Within PET-MAD-S 1.6 (machine-learned potential), trigonal PbGe2SSe2 (P-3m1) is found to have a shear modulus (Hill average) of 33.04 GPa, a Young's modulus (Hill average) of 83.03 GPa, an elastic constant C11 of 97.19 GPa, an elastic constant C12 of 28.55 GPa, an elastic constant C13 of 42.93 GPa and an elastic constant C33 of 88.26 GPa.

monoclinic In4AlSb2P3 (Cm) was studied in PET-OMAD-S (machine-learned potential), where its shear modulus (Hill average) equals 25.66 GPa, its Young's modulus (Hill average) equals 66.70 GPa, its highest zone-centre vibration of the computed cell equals 401.2 cm⁻¹, its energy of mixing from In4AlSb5 and In4AlP5 in the Imm2 structure equals 28.36 meV/atom, its Poisson's ratio (Hill average) equals 0.300 and its Vickers hardness (empirical estimate) equals 3.874 GPa.

rhombohedral TiMoS4 (R3m) was studied in GFN1-xTB (tight binding) (remark: doubtful: it relaxed to a cell whose proportions differ from the given one's by over 8%), where its shear modulus (Hill average) equals 20.26 GPa, its Young's modulus (Hill average) equals 54.03 GPa, its elastic constant C11 equals 141.5 GPa, its elastic constant C12 equals 50.52 GPa and its elastic constant C13 equals 15.72 GPa.

Within DFT-PBEsol, CsSrH2F (P4/mmm) is found to have a shear modulus (Hill average) of 17.57 GPa, a Young's modulus (Hill average) of 43.23 GPa, an elastic constant C11 of 48.90 GPa, an elastic constant C12 of 5.78 GPa and an elastic constant C13 of 12.22 GPa.

cubic HfZr3N (Pm-3m) was studied in MACE-MPA-0 (machine-learned potential), where its shear modulus (Hill average) equals 60.32 GPa, its Young's modulus (Hill average) equals 157.3 GPa, its elastic constant C11 equals 191.8 GPa, its elastic constant C12 equals 104.4 GPa, its elastic constant C44 equals 74.85 GPa and its Poisson's ratio (Hill average) equals 0.304.

cubic Fe3Rh (Pm-3m) was studied in PET-OMat-S (machine-learned potential) (remark: not the ground state), where its shear modulus (Hill average) equals 64.00 GPa, its Young's modulus (Hill average) equals 153.5 GPa, its elastic constant C11 equals 117.6 GPa, its elastic constant C12 equals 68.88 GPa, its elastic constant C44 equals 119.4 GPa and its Poisson's ratio (Hill average) equals 0.199.

Within MACE-MPA-0 (machine-learned potential), tetragonal ordered AlAs0.5Sb0.5 (I-42d) is found to have a shear modulus (Hill average) of 29.17 GPa, a Young's modulus (Hill average) of 75.53 GPa, an elastic constant C11 of 85.75 GPa, an elastic constant C12 of 48.40 GPa, an elastic constant C13 of 49.08 GPa and an elastic constant C33 of 87.09 GPa.

Within MACE-MPA-0 (machine-learned potential), monoclinic Na2LiFe3O6 (C2/m) is found to have a shear modulus (Hill average) of 67.53 GPa, a Young's modulus (Hill average) of 171.3 GPa, a highest zone-centre vibration of the computed cell of 498.5 cm⁻¹, a Poisson's ratio (Hill average) of 0.269, a longitudinal speed of sound in a polycrystal of 7.244 km/s and a transverse speed of sound in a polycrystal of 4.076 km/s.

Within SevenNet-l3i5 (machine-learned potential), tetragonal KRb2TeF (P4/mmm) is found to have a shear modulus (Hill average) of 8.88 GPa, a Young's modulus (Hill average) of 23.14 GPa, an elastic constant C11 of 34.03 GPa, an elastic constant C12 of 10.81 GPa, an elastic constant C13 of 14.13 GPa and an elastic constant C33 of 30.38 GPa.

orthorhombic ordered BaS0.2Se0.8 (Immm) was studied in PET-OMAD-S (machine-learned potential), where its shear modulus (Hill average) equals 21.09 GPa, its Young's modulus (Hill average) equals 53.69 GPa, its Poisson's ratio (Hill average) equals 0.273, its longitudinal speed of sound in a polycrystal equals 3.689 km/s, its transverse speed of sound in a polycrystal equals 2.062 km/s and its elastic Debye temperature equals 209.6 K.

trigonal In5GaAs6 (P31m) was studied in DFT-PBEsol, where its shear modulus (Hill average) equals 27.56 GPa, its Young's modulus (Hill average) equals 71.28 GPa, its elastic constant C11 equals 97.06 GPa, its elastic constant C12 equals 42.39 GPa, its elastic constant C13 equals 30.90 GPa and its elastic constant C33 equals 114.0 GPa.

Within DFT (LDA), cubic indium(III) phosphate (F-43m) is found to have a shear modulus (Hill average) of 11.68 GPa, a Young's modulus (Hill average) of 33.74 GPa, an elastic constant C11 of 109.2 GPa, an elastic constant C12 of 98.39 GPa and an elastic constant C44 of 19.46 GPa.

Within EAM (force field), orthorhombic Ta5W3 (Cmmm) is found to have a shear modulus (Hill average) of 92.17 GPa, a Young's modulus (Hill average) of 243.9 GPa, a Poisson's ratio (Hill average) of 0.323, a longitudinal speed of sound in a polycrystal of 4.463 km/s, a transverse speed of sound in a polycrystal of 2.281 km/s and an elastic Debye temperature of 295.5 K.

Within PET-OMat-S (machine-learned potential), triclinic In2AlGaB2As6 (P1) is found to have a shear modulus (Hill average) of 41.39 GPa, a Young's modulus (Hill average) of 103.7 GPa, a Poisson's ratio (Hill average) of 0.253, a Vickers hardness (empirical estimate) of 6.249 GPa, a longitudinal speed of sound in a polycrystal of 4.955 km/s and a transverse speed of sound in a polycrystal of 2.849 km/s.

Within PET-OMAD-S (machine-learned potential), orthorhombic GaAl2PAs2 (Imm2) is found to have a shear modulus (Hill average) of 37.62 GPa, a Young's modulus (Hill average) of 95.88 GPa, a Poisson's ratio (Hill average) of 0.274, a Vickers hardness (empirical estimate) of 5.680 GPa, a longitudinal speed of sound in a polycrystal of 5.614 km/s and a transverse speed of sound in a polycrystal of 3.131 km/s.

orthorhombic Sn2Ge4SiC (Fmm2) was studied in SevenNet-l3i5 (machine-learned potential), where its shear modulus (Hill average) equals 22.42 GPa, its Young's modulus (Hill average) equals 60.54 GPa, its highest zone-centre vibration of the computed cell equals 528.8 cm⁻¹, its Poisson's ratio (Hill average) equals 0.350, its Vickers hardness (empirical estimate) equals 3.386 GPa and its longitudinal speed of sound in a polycrystal equals 4.331 km/s.

Within PET-OMat-S+D3(BJ) (machine-learned potential), rhombohedral Cs2Na2HgP2 (R-3m) is found to have a shear modulus (Hill average) of 3.84 GPa, a Young's modulus (Hill average) of 10.55 GPa, an elastic constant C11 of 25.59 GPa, an elastic constant C12 of 8.47 GPa, an elastic constant C13 of 11.45 GPa and an elastic constant C33 of 14.57 GPa.

Within DFT-PBEsol, Li3F2Cl (P-3m1) is found to have a shear modulus (Hill average) of 26.56 GPa, a Young's modulus (Hill average) of 68.39 GPa, an elastic constant C11 of 100.0 GPa, an elastic constant C12 of 41.61 GPa and an elastic constant C13 of 25.35 GPa.

Within SevenNet-0 (machine-learned potential), rhombohedral Mo3Nb3Pt2 (R32) is found to have a shear modulus (Hill average) of 41.41 GPa, a Young's modulus (Hill average) of 117.2 GPa, an elastic constant C11 of 292.6 GPa, an elastic constant C12 of 200.0 GPa, an elastic constant C13 of 210.7 GPa and an elastic constant C33 of 251.6 GPa.

Within MACE-MPA-0 (machine-learned potential), tetragonal Ga4GeSb2Te (I-42m) is found to have a shear modulus (Hill average) of 23.49 GPa, a Young's modulus (Hill average) of 60.56 GPa, an elastic constant C11 of 67.39 GPa, an elastic constant C12 of 38.98 GPa, an elastic constant C13 of 37.83 GPa and an elastic constant C33 of 66.49 GPa.

trigonal Mg2Hg2S3Se (P3m1) was studied in DFT-PBEsol, where its shear modulus (Hill average) equals 15.39 GPa, its Young's modulus (Hill average) equals 42.24 GPa, its elastic constant C11 equals 78.39 GPa, its elastic constant C12 equals 48.24 GPa and its elastic constant C13 equals 39.95 GPa.

Ta3In (P4/mmm) was studied in PET-OMAD-S (machine-learned potential), where its shear modulus (Hill average) equals 71.51 GPa, its Young's modulus (Hill average) equals 186.7 GPa, its elastic constant C11 equals 220.5 GPa, its elastic constant C12 equals 154.2 GPa, its elastic constant C13 equals 117.2 GPa and its elastic constant C33 equals 224.7 GPa.

Within PET-OMAD-S (machine-learned potential), cubic La2PtPd (Fm-3m) is found to have a shear modulus (Hill average) of 9.10 GPa, a Young's modulus (Hill average) of 26.34 GPa, an elastic constant C11 of 100.1 GPa, an elastic constant C12 of 72.84 GPa, an elastic constant C44 of 6.92 GPa and a Poisson's ratio (Hill average) of 0.446.

Within MACE-MPA-0 (machine-learned potential), trigonal LaScNi2Sn2 (P-3m1) is found to have a shear modulus (Hill average) of 42.11 GPa, a Young's modulus (Hill average) of 108.2 GPa, an elastic constant C11 of 169.2 GPa, an elastic constant C12 of 70.05 GPa, an elastic constant C13 of 48.96 GPa and an elastic constant C33 of 108.0 GPa.

Within PET-MAD-S 1.6 (machine-learned potential), cubic Fr2NaGaCl6 (Fm-3m) is found to have a shear modulus (Hill average) of 14.72 GPa, a Young's modulus (Hill average) of 37.06 GPa, an elastic constant C11 of 44.09 GPa, an elastic constant C12 of 16.35 GPa, an elastic constant C44 of 15.32 GPa and a highest zone-centre vibration of the computed cell of 277.6 cm⁻¹.

Within PET-OMat-S (machine-learned potential), tetragonal ScRuGa5 (P4/mmm) is found to have a shear modulus (Hill average) of 42.06 GPa, a Young's modulus (Hill average) of 109.3 GPa, an elastic constant C11 of 151.2 GPa, an elastic constant C12 of 33.79 GPa, an elastic constant C13 of 77.24 GPa and an elastic constant C33 of 144.3 GPa.

orthorhombic W3NbC2N2 (Pmm2) was studied in PET-OMat-S (machine-learned potential), where its shear modulus (Hill average) equals 209.3 GPa, its Young's modulus (Hill average) equals 524.7 GPa, its Poisson's ratio (Hill average) equals 0.254, its longitudinal speed of sound in a polycrystal equals 6.847 km/s, its transverse speed of sound in a polycrystal equals 3.933 km/s and its elastic Debye temperature equals 590.5 K.

BaAlCu2 (R3m) was studied in SevenNet-l3i5 (machine-learned potential), where its shear modulus (Hill average) equals 17.52 GPa, its Young's modulus (Hill average) equals 46.56 GPa, its elastic constant C11 equals 94.70 GPa, its elastic constant C12 equals 42.05 GPa, its elastic constant C13 equals 17.28 GPa and its elastic constant C33 equals 74.27 GPa.

Within DFT-PBEsol, trigonal Zn6S2SeTe3 (P3m1) is found to have a shear modulus (Hill average) of 26.94 GPa, a Young's modulus (Hill average) of 70.10 GPa, an elastic constant C11 of 99.69 GPa, an elastic constant C12 of 39.04 GPa and an elastic constant C13 of 34.81 GPa.

tetragonal Cd4SnS5 (I4/mmm) was studied in PET-OMAD-S (machine-learned potential), where its shear modulus (Hill average) equals 31.69 GPa, its Young's modulus (Hill average) equals 82.94 GPa, its elastic constant C11 equals 110.3 GPa, its elastic constant C12 equals 59.25 GPa, its elastic constant C13 equals 44.71 GPa and its elastic constant C33 equals 132.2 GPa.

Within MACE-MPA-0 (machine-learned potential), tetragonal ScPd4InGa2 (P4/mmm) is found to have a shear modulus (Hill average) of 18.32 GPa, a Young's modulus (Hill average) of 52.37 GPa, an elastic constant C11 of 161.6 GPa, an elastic constant C12 of 90.71 GPa, an elastic constant C13 of 116.8 GPa and an elastic constant C33 of 136.0 GPa.

rhombohedral Si3H12GaN (R3m) was studied in vdW-DF2, where its shear modulus (Hill average) equals 2.82 GPa, its Young's modulus (Hill average) equals 7.62 GPa, its elastic constant C11 equals 13.52 GPa, its elastic constant C12 equals 7.45 GPa and its elastic constant C13 equals 4.42 GPa.